Simulation summary

PET-MAD-S 1.6 (machine-learned potential) predicts that tetragonal Sr$_{2}$Au in I4/mcm (remark: without LO-TO splitting) has a maximum zone-center phonon frequency (no LO-TO splitting) of 125 cm-1.
HISS gives tetragonal Cs$_{2}$GeCl$_{5}$Br in I4mm (remark: without LO-TO splitting) a maximum zone-center phonon frequency (no LO-TO splitting) of 320 cm-1.
PBEsol predicts that wurtzite-derived BeSiN$_{2}$ (-0.8% biaxial strain in the (001) plane) (remark: without LO-TO splitting) has a maximum zone-center phonon frequency (no LO-TO splitting) of 942 cm-1.
PBEsol predicts that tetragonal MgIrGa in I4mm (+1% biaxial strain in the (001) plane) (remark: without LO-TO splitting) has a maximum zone-center phonon frequency (no LO-TO splitting) of 323 cm-1.